crystal  space group  method  E_form [eV per atom]
Sr3Ge4  Cmcm  r2SCAN meta-GGA  -0.6